First-principles data

orthorhombic Ce2AlSi3 in Imm2 by PBE → volume per atom 20.6 Å³ per atom
tetragonal BaSrCeFeO6 in I-4m2 by r2SCAN → volume per atom 14.3 Å³ per atom